DFT results

DD-RSH-CAM run on rhombohedral Sb2Te3 in R-3m, Sc(Sb) finished: distance from the Sc atom to its nearest neighbour, Te (charge 0) = 2.94 Å, displacement of the Sc atom from the lattice site (charge 0) = 0.21 Å